First-principles data

[SevenNet-l3i5 (machine-learned potential)] tetragonal CuAlTe2 (copper aluminum ditelluride) (I-42d, no. 122), -2.4% uniaxial deformation along [110]: wavenumber of the lowest-lying optical phonon at the Brillouin zone centre (negative if imaginary) = 57.27 1/cm
[GGA-PBE] WMo (Cmmm): wavenumber of the lowest-lying optical phonon at the Brillouin zone centre (negative if imaginary) = 138.6 1/cm
[GGA-PBE] NiCu2 (I4/mmm), +1.6% biaxial strain in the (001) plane, other dimensions held: wavenumber of the lowest-lying optical phonon at the Brillouin zone centre (negative if imaginary) = 145.7 1/cm
[PET-MAD-S 1.6+D3(BJ) (machine-learned potential)] Se (P3121), +1.5% biaxial strain in the (0001) plane (remark: doubtful: it relaxed to a cell whose proportions differ from the given one's by over 8%): wavenumber of the lowest-lying optical phonon at the Brillouin zone centre (negative if imaginary) = 89.75 1/cm